DFT results

| crystal | case | theory | remark | result |
|---|---|---|---|---|
| Ge3≡Ge• dangling bond near the GeO2/Ge(001) interface, model 2 | 0.0 Å into the Ge from interface 2 | r2SCAN | one site in one model; the same calculation in HSE06 failed its lab check on Si and SiC | effective correlation energy U (charge 0) 0.36 eV |
| interstitial O in amorphous InGaZnO4 (cooling rate of 270 × 10¹² K/s) | at a site where it rests at charge 0 as a peroxide ion, with O bonded to Zn at 1.94 Å, Zn at 1.98 Å, and O bonded to Zn at 1.93 Å, In at 2.15 Å | r2SCAN | a learned potential made the glass; not checked against measurements, and a related check on crystals missed; a single hole may be bound too weakly; one site in one model | effective correlation energy U 0.09 eV |
| O interstitial in an amorphous Ga-Zn mixed oxide (Ga:Zn = 2:1 by moles of metal) | at a site where it rests at charge 0 as a peroxide ion, with O bonded to Ga at 1.94 Å, Ga at 1.96 Å, and O bonded to Ga at 1.89 Å, Zn at 2.33 Å | HSE06 | a learned potential made the glass; not checked against measurements, and a related check on crystals missed; a single hole may be bound too weakly; one site in one model | effective correlation energy U 0.01 eV |
| interstitial O2 in an amorphous In–Ga–Zn oxide with atomic ratio In:Ga:Zn = 3:1:2 | mean over sites beside voids | HSE06 | a learned potential made the glass; not checked against measurements, and a related check on crystals missed | effective correlation energy U 0.20 eV |
| a C dangling bond (backed by three Si) near the interface of SiO2 on 4H-SiC(11-20) | 0.9 Å into the 4H-SiC from interface 1 | TASK | one site in one model; the same calculation in HSE06 failed its lab check | effective correlation energy U (charge 0) 1.85 eV |
| SiO2/Si(001) interface (model 2) | Si dangling bond (backed by three Si, a centre of the Pb family) near the interface, 1.1 Å into the Si from interface 1 | HISS | one site in one model; the same calculation in HSE06 failed its lab check | effective correlation energy U (charge 0) 1.32 eV |
| N_O in amorphous In-Ga-Zn-O (In:Ga:Zn = 5:1:3) | at an O site originally bonded to In at 2.07 Å, Zn at 2.15 Å, In at 2.23 Å, In at 2.34 Å | DD-PBE0 | a learned potential made the glass; not checked against measurements, and a related check on crystals missed; a single hole may be bound too weakly; one site in one model; may include the glass's own relaxation | effective correlation energy U 0.60 eV |
| Si vacancy defect near the (001) Si/Si3N4 interface | 9.3 Å into the Si from interface 2, at a site bonded to 4 Si | HSE06 | one site in one model; a nearby site is lower; a lower state of another sort isn't counted; this method missed its lab check | effective correlation energy U (charge +1) 0.13 eV |
| Si2N2O on Si(001) | Si dangling bond (backed by three Si, a centre of the Pb family) near the interface, 0.9 Å into the Si from interface 1 | r2SCAN | one site in one model; the same calculation in HSE06 failed its lab check | effective correlation energy U (charge 0) 0.95 eV |
| N on O's site in amorphous In-Zn oxide (In:Zn = 2:1) | at an O site originally bonded to In at 2.09 Å, In at 2.09 Å, In at 2.12 Å | DD-PBE0 | a learned potential made the glass; not checked against measurements, and a related check on crystals missed; a single hole may be bound too weakly; one site in one model; includes a lasting rearrangement of the glass | effective correlation energy U -0.22 eV |
| an O vacancy near the interface of amorphous HfO2 on amorphous In3GaZn2O8 | 1.7 Å into the amorphous In3GaZn2O8 from interface 1, at a site bonded to 1 Ga + 2 In + 1 Zn | TASK | one site in one model; a nearby site is lower; a lower state of another sort isn't counted; a lower structure may be missing; the same calculation in HSE06 missed its lab check | effective correlation energy U (charge +1) -0.91 eV |
| N on O's site in amorphous In-Ga-Zn oxide (In:Ga:Zn = 3:1:1) | mean over sites | r2SCAN | a learned potential made the glass; not checked against measurements, and a related check on crystals missed; a single hole may be bound too weakly | effective correlation energy U 0.22 eV |
| O interstitial in an amorphous In-Ga mixed oxide (In:Ga = 1:1 by moles of metal) | at a site where it rests at charge 0 as a peroxide ion, with O bonded to Ga at 1.91 Å, In at 2.34 Å, and O bonded to In at 2.13 Å, In at 2.28 Å | HSE06 | a learned potential made the glass; not checked against measurements, and a related check on crystals missed; a single hole may be bound too weakly; one site in one model; includes a lasting rearrangement of the glass | effective correlation energy U -0.49 eV |
| O vacancy near the amorphous Al2O3/amorphous In3GaZn2O8 interface | 1.2 Å into the amorphous Al2O3 from interface 1, at a site bonded to 3 Al | TASK | one site in one model; not converged with the cell's size; a lower structure may be missing; the same calculation in HSE06 missed its lab check | effective correlation energy U (charge +1) -2.26 eV |
| one N atom replacing one O atom in a-In2O3 | at an O site originally bonded to In at 2.17 Å, In at 2.18 Å, In at 2.29 Å, In at 2.37 Å | HSE06 (relaxed in HSE06) | a learned potential made the glass; not checked against measurements, and a related check on crystals missed; one site in one model | effective correlation energy U -0.19 eV |
| interstitial H near the interface of amorphous HfO2 on amorphous InGaZn4O7 | 2.7 Å into the amorphous HfO2 from interface 1, bonded to 1 O at charge +1, bonded to 1 Ga + 1 Zn at charge -1 | HSE06 | one site in one model; its depth differs with its charge; this method missed its lab check | effective correlation energy U (charge 0) -4.50 eV |
| O interstitial in an amorphous In-Ga mixed oxide (In:Ga = 2:1 by moles of metal) | at a site where it rests at charge 0 as a peroxide ion, with O bonded to Ga at 2.03 Å, In at 2.17 Å, In at 2.58 Å, and O bonded to Ga at 2.13 Å, In at 2.23 Å | HSE06 | a learned potential made the glass; not checked against measurements, and a related check on crystals missed; a single hole may be bound too weakly; one site in one model | effective correlation energy U -1.47 eV |
| interstitial O in amorphous In-Zn oxide (In:Zn = 5:1) | at a site where it rests at charge 0 as a peroxide ion, with O bonded to In at 2.26 Å, In at 2.33 Å, and O bonded to Zn at 2.06 Å, In at 2.29 Å, In at 2.36 Å | HISS | a learned potential made the glass; not checked against measurements, and a related check on crystals missed; a single hole may be bound too weakly; one site in one model | effective correlation energy U -0.89 eV |
| interstitial O2 molecule in a-InZnO with In:Zn = 1:5 | mean over sites beside voids | HSE06 (relaxed in HSE06) | a learned potential made the glass; not checked against measurements, and a related check on crystals missed; the sites that gave a value needn't be typical | effective correlation energy U 0.65 eV |
| O vacancy near the amorphous HfO2/amorphous Al2O3 interface | 0.5 Å into the amorphous Al2O3 from interface 2, at a site bonded to 2 Al + 1 Hf | TASK | one site in one model; the same calculation in HSE06 missed its lab check | effective correlation energy U (charge 0) 2.00 eV; effective correlation energy U (charge -1) -0.09 eV |
| interstitial O2 in an amorphous In–Ga–Zn oxide with atomic ratio In:Ga:Zn = 4:2:3 | at a site beside a void where it rests at charge 0 as a triplet O2 molecule, with O bonded to In at 2.51 Å, In at 2.64 Å, and O bonded to no metal | r2SCAN | a learned potential made the glass; not checked against measurements, and a related check on crystals missed; one site in one model | effective correlation energy U 0.47 eV |
| N_O in amorphous In-Ga-Zn-O (In:Ga:Zn = 2:1:3) | at an O site originally bonded to Ga at 1.89 Å, In at 2.09 Å, In at 2.19 Å | DD-PBE0 | a learned potential made the glass; not checked against measurements, and a related check on crystals missed; a single hole may be bound too weakly; one site in one model; may include the glass's own relaxation | effective correlation energy U 0.06 eV |
| O interstitial in an amorphous In-Ga mixed oxide (In:Ga = 3:1 by moles of metal) | at a site where it rests at charge 0 as a peroxide ion, with O bonded to In at 2.20 Å, In at 2.24 Å, and O bonded to Ga at 1.89 Å, In at 2.14 Å | DD-PBE0 | a learned potential made the glass; not checked against measurements, and a related check on crystals missed; a single hole may be bound too weakly; one site in one model | effective correlation energy U -0.51 eV |
| •Si≡Si_3 centre near the interface of Si(001)/SiO2/Al:HfO2 | 0.7 Å into the Si from interface 4, the lower (001) face of Si against SiO2 | HSE06 | one site in one model; this method failed its lab check | effective correlation energy U (charge 0) 0.89 eV |